{"formula": "non-crystalline In-Ga oxide of metal composition In:Ga = 2:1", "case": "O atom (bonded to 2 In and 2 Ga; 3.89 Å from the defect) at interstitial H (charge -1; as a hydroxyl; nearest metals Ga at 2.3 Å, In at 2.6 Å, Ga at 2.7 Å, In at 3.0 Å and Ga at 3.5 Å)", "xc": "r2SCAN", "remark": "not checked against measurements; a learned potential made the glass; it may ionize in a larger cell; metals trap two of the electrons, and in HSE06 such forms are almost never as stable as charge +1; includes a lasting rearrangement of the glass; without the cell's charged background, about 0.2 eV higher per unit of positive charge; with the core hole its sign may differ", "initial-state O 1s binding-energy shift (relative to its element's mean in the defect-free film) [eV]": 0.37, "initial-state O 1s binding-energy shift (relative to the same atom without the defect) [eV]": 0.13}
{"formula": "gaseous RhCp(NCMe)", "case": "name: (acetonitrile)(cyclopentadienyl)rhodium", "xc": "binary-encounter-Bethe (BEB) theory on Hartree-Fock orbitals with an ωB97M-V threshold", "remark": "not checked against measurements; Hartree-Fock's electronic state may differ from DFT's", "total electron-impact ionization cross section at 8 eV [Å²]": 0.726, "total electron-impact ionization cross section at 10 eV [Å²]": 1.93, "total electron-impact ionization cross section at 12 eV [Å²]": 3.42, "total electron-impact ionization cross section at 15 eV [Å²]": 5.90, "total electron-impact ionization cross section at 20 eV [Å²]": 10.5, "total electron-impact ionization cross section at 30 eV [Å²]": 17.5}
{"formula": "decomposition of surface-bound SiH3OC(CH3)(CHC(CH3)(O)) to adsorbed acetylacetonate and adsorbed SiH3 on molybdenum (321)", "case": "acac: acetylacetonate", "xc": "rev-vdW-DF2", "remark": "this method missed its lab check; it probably has a faster way to split", "energy of the transition state relative to the gas-phase reactant [eV]": -4.08}
{"formula": "anatase (TiO2)", "case": "Mg dopant on a Ti site, charge -1, spin 1/2, about C2v symmetry, nucleus: O with 3 Ti at 1.93 to 1.99 Å, 2.71 Å from the atom with the most spin, mean of 4 alike", "xc": "r2SCAN on HSE06 geometries", "remark": "this charge is never the stable one", "quadrupole coupling eQVzz/h of ¹⁷O [MHz]": -1.02, "net spin on the atom (in its Voronoi cell) [electrons]": 0.047}
{"formula": "amorphous In-Ga-Zn-O (In:Ga:Zn = 3:1:2)", "case": "O atom (bonded to 3 In and 1 Zn; 3.92 Å from the defect) at interstitial H (charge +1; as a hydroxyl; nearest metals Zn at 2.3 Å, Zn at 2.5 Å, Zn at 2.5 Å, In at 2.6 Å and In at 2.7 Å)", "xc": "HSE06 on r2SCAN geometries", "remark": "such values missed their lab check; a learned potential made the glass", "quadrupole coupling C_Q of ¹⁷O [MHz]": 2.37}
{"formula": "tetragonal BaTiO3(001) thin film (space group P4mm) with platinum (001) top and bottom electrodes shorted together", "case": "21 cation planes thick, ending in BaO, fcc Pt strained to fit the film, abrupt single-domain model", "xc": "PBEsol on r2SCAN+rVV10 geometries", "remark": "not checked against measurements", "out-of-plane electric field in the film (negative if it opposes the polarization) [MV/cm]": 1.0}
{"formula": "alpha-GaN", "case": "F interstitial defect, charge -1, C3v symmetry, atom: the defect's F, with 3 Ga and 6 N as neighbours", "xc": "r2SCAN", "remark": "further local modes may be missing", "on-site force constant (stiffest axis, with all other atoms held) [eV/Å²]": 16.4, "on-site force constant (middle axis, with all other atoms held) [eV/Å²]": 16.3, "on-site force constant (softest axis, with all other atoms held) [eV/Å²]": 12.1}
{"formula": "the gas-phase dissociative ionization e⁻ + NHEt → NEt⁺ (rearranged) + H + 2 e⁻", "case": "parent molecule: ethylaminyl radical", "xc": "r2SCAN-D4//ωB97X-D3(BJ)", "remark": "not checked against measurements", "thermochemical threshold energy at 0 K [eV]": 10.42}
{"formula": "SiMe4 adsorbed on hydroxylated hexagonal La2O3(0001), with 10.0 OH per nm²", "case": "coverage 0.83 per nm², intact", "xc": "r2SCAN+rVV10", "remark": "one of several forms of this termination; the surface is metastable, as it has a lower form", "net Bader charge on the adsorbate [e]": -0.02, "vacuum level shift on adsorption [eV]": -0.02}
{"formula": "dissociative electron attachment to gas-phase HfClBr2 yielding HfClBr⁻ + Br", "xc": "r2SCAN-D4//ωB97X-D3(BJ)", "remark": "not checked against measurements", "thermochemical threshold energy at 0 K [eV]": 3.47}
{"formula": "Si(110) slab with H atoms on the remaining surface sites", "case": "band of the umbrella of GeH3 bonded to Si (one mode per cell) at the reacting site before the step GeH3* → GeH* + H2(g) (at two bonded surface atoms (Si-GeH3 and Si-H)), 1.3 nm² per periodic cell", "xc": "PBEsol", "harmonic wavenumber [cm-1]": 741}
{"formula": "an isolated pair of neutral I and W atoms", "case": "lowest electronic state found, relative to the separate atoms", "xc": "scalar-relativistic Hartree-Fock", "remark": "not checked against measurements; lacks spin-orbit coupling, which matters here", "interaction energy (2 Å apart) [eV]": 4.392, "interaction energy (2.2 Å apart) [eV]": 0.446, "interaction energy (2.4 Å apart) [eV]": -1.282}